## thermal ALD of CoSi2 on Co/Si-terminated CoSi2(110) from CoCl2, then SiH3N(CH3)2, doses: 10 Pa for 2 s then 100 Pa for 10 s, with 5 s purges
a mean-field microkinetic model on rev-vdW-DF2 (worse than guessing on published processes) results
remark: this model missed its lab check; growth may be false or begin too cold, as the functionals may put it too far downhill; growth from the precursor alone may be false; some by-products' volatility is assumed; saturation is unsure, as dense layers rebuild the surface; self-limited growth, off the film's composition; growth may be false, as a reactant would probably just condense
net Co GPC at 100 °C: 9.2 atoms/nm²
net Si GPC at 100 °C: 0.10 atoms/nm²

## thermal ALD of Co on Co(0001) from Co(CH2CHCH2)(CO)3, then (CH3)2NNH2, doses: 10 Pa for 2 s then 100 Pa for 10 s, with 5 s purges
a mean-field microkinetic model on r²SCAN+rVV10//rev-vdW-DF2 (worse than guessing on published processes) results
remark: this model missed its lab check; the model has no sink for the precursor's carbon, so any that stays limits growth; saturation is unsure, as dense layers rebuild the surface; no growth of Co, with solid C favoured; that may be false, as this functional puts deposition too far uphill
net Co GPC at 100 °C: 0.00 atoms/nm²